At the r2SCAN+rVV10 level, LiCu₄Mg₉BeGa₅Te₂₀ (No. 82) shows a shear modulus of 18 GPa and a Young's modulus of 48 GPa.

According to r2SCAN, YGe₂ (No. 63) has a shear modulus of 50 GPa and a Young's modulus of 123 GPa.

At the r2SCAN level, SrFeGe₂ (No. 11) shows a shear modulus of 41 GPa and a Young's modulus of 102 GPa.

At the r2SCAN+rVV10 level, mercury indium sulfide (No. 227) shows a shear modulus of 22 GPa and a Young's modulus of 61 GPa.

According to r2SCAN, alpha-thorium dicarbide (No. 15) has a shear modulus of 53 GPa and a Young's modulus of 138 GPa.

According to r2SCAN+rVV10, SnSiF6 (R-3m) has a shear modulus of 23 GPa and a Young's modulus of 62 GPa.

At the r2SCAN level, Hf₃Si₃As₂Te (No. 62) shows a shear modulus of 85 GPa and a Young's modulus of 206 GPa.

According to r2SCAN, GeSi₂ (No. 187) has a shear modulus of 64 GPa and a Young's modulus of 155 GPa.

At the r2SCAN+U level, KLiNi6Sb2O12 (C2/m) shows a shear modulus of 34 GPa and a Young's modulus of 88 GPa.

At the r2SCAN+rVV10 level, H6Si2C2O3 (C2) shows a shear modulus of 11 GPa and a Young's modulus of 26 GPa.

According to r2SCAN, Ca₂PdC₆ (No. 166) has a shear modulus of 71 GPa and a Young's modulus of 175 GPa.

At the r2SCAN level, RuOF₂ (No. 191) shows a shear modulus of 33 GPa and a Young's modulus of 80 GPa.

At the r2SCAN level, Ni2Ir3Zn3 (Amm2) shows a shear modulus of 57 GPa and a Young's modulus of 158 GPa.

According to r2SCAN, Pt₃CuAl (No. 63) has a shear modulus of 75 GPa and a Young's modulus of 203 GPa.

According to r2SCAN, NiCoTe₄ (No. 10) has a shear modulus of 35 GPa and a Young's modulus of 88 GPa.

At the r2SCAN+rVV10 level, Ba2ScRuAsO3 (P4/nmm) shows a shear modulus of 53 GPa and a Young's modulus of 135 GPa.

According to r2SCAN, Sc2W2C3N (R-3m) has a shear modulus of 135 GPa and a Young's modulus of 349 GPa.

According to r2SCAN+U, Li2NiO3 (C2/m) has a shear modulus of 92 GPa and a Young's modulus of 224 GPa.

According to r2SCAN+D4, germanium ditelluride (No. 137) has a shear modulus of 9 GPa and a Young's modulus of 25 GPa.

At the r2SCAN level, IrBi₂ (No. 157) shows a shear modulus of 24 GPa and a Young's modulus of 61 GPa.

At the r2SCAN+rVV10 level, Eu3IrC4 (C2/m) shows a shear modulus of 29 GPa and a Young's modulus of 77 GPa.

At the PBEsol level, Ti7C6 (R-3) shows a shear modulus of 177 GPa and a Young's modulus of 421 GPa.

According to r2SCAN, Nb3Pd7Te2 (Immm) has a shear modulus of 30 GPa and a Young's modulus of 73 GPa.

At the r2SCAN level, Ti₂₅Mo₅N₂₉ (No. 75) shows a shear modulus of 187 GPa and a Young's modulus of 464 GPa.